Computed values

Within RPBE on rescaled r2SCAN geometries, an additional He atom in a-TaN (avg. over cells, w/o ZPE) (remark: not checked against measurements; one hop may have a higher saddle; an unconverged hop may be higher; the chain of hops may not join up in DFT; for H in metallic glasses such barriers are mostly above the measured ones; a learned potential made the glass) is found to have an E_P per atom, from He gas of 3.99 eV and a diffusion activation energy E_D of 3.10 eV. an additional S atom in a-Ti35Si22N43 (in one cell, at the highest saddle of the easiest endless path, with nearby atoms Ti 2.26, Ti 2.28, Ti 2.33, Ti 2.33, N 2.38, Ti 2.38 Å away, without zero-point energy) was studied in PBEsol on rescaled r2SCAN geometries (remark: not checked against measurements; for H in metallic glasses such barriers are mostly above the measured ones; a learned potential made the glass), where its E_a,perm (per atom, vs. triplet S2 gas) equals 1.87 eV. Within RPBE on rescaled r2SCAN geometries, an extra F atom in amorphous W2C (in one cell, at the highest saddle of the easiest endless path, with nearby atoms W 2.05, W 2.05, W 2.06 Å away, without zero-point energy) (remark: not checked against measurements; an unconverged hop may be higher; for H in metallic glasses such barriers are mostly above the measured ones; a learned potential made the glass) is found to have a per-atom activation energy of the permeation coefficient with F2 gas as the reference state of 1.30 eV. Within RPBE on rescaled r2SCAN geometries, an additional Br atom in a-TaN (avg. over cells, w/o ZPE) (remark: not checked against measurements; a saddle's energy may be too low, if the glass itself settled; a cell of the glass isn't fully settled; the settled glass's own saddles weren't calculated, which makes the barrier unsure; for H in metallic glasses such barriers are mostly above the measured ones; a learned potential made the glass) is found to have a per-atom activation energy of the permeation coefficient with Br2 gas as the reference state of 5.49 eV. an additional F atom in a-Al60Ti40 (in one cell, at the highest saddle of the easiest endless path, with nearby atoms Al 1.84, Ti 2.12, Al 2.20 Å away, without zero-point energy) was studied in r2SCAN meta-GGA (remark: not checked against measurements; for H in metallic glasses such barriers are mostly above the measured ones; a learned potential made the glass), where its per-atom activation energy of the permeation coefficient with F2 gas as the reference state equals -2.35 eV and its diffusion activation energy E_D equals 1.40 eV. an additional Cl atom in a-Ru80P20 (single cell, highest saddle of the easiest percolating path, local environment Ru(2.25), Ru(2.27), Ru(2.29), Ru(2.37) Å, no ZPE) was studied in PBEsol on rescaled r2SCAN geometries (remark: not checked against measurements; for H in metallic glasses such barriers are mostly above the measured ones; a learned potential made the glass), where its per-atom activation energy of the permeation coefficient with Cl2 gas as the reference state equals 3.38 eV. Within PBEsol on rescaled r2SCAN geometries, an additional N atom in a-W4N (avg. over cells, w/o ZPE) (remark: not checked against measurements; the glass itself settled at a saddle, which makes this unsure; exchange with the host's own atoms wasn't searched, and may be easier; for H in metallic glasses such barriers are mostly above the measured ones; a learned potential made the glass) is found to have a per-atom activation energy of the permeation coefficient with N2 gas as the reference state of 0.52 eV. an additional S atom in a-TiSi (in one cell, at the highest saddle of the easiest endless path, with nearby atoms Ti 2.16, Si 2.33, Ti 2.42, Si 2.43, Ti 2.45 Å away, without zero-point energy) was studied in PBEsol on rescaled r2SCAN geometries (remark: not checked against measurements; for H in metallic glasses such barriers are mostly above the measured ones; a learned potential made the glass), where its E_a,perm (per atom, vs. triplet S2 gas) equals 0.05 eV.